formula	functional	remark	ΔE_form (ref. CH4(g) and H2(g)) [eV]
cyclo[C(C(C)2)CHCHC(CH2)CHCH] adsorbed on Ru(0001)	rev-vdW-DF2	this method missed its lab check	9.01